[r2SCAN] YAl2InO6 in R-3: electron effective mass = 0.40 m_0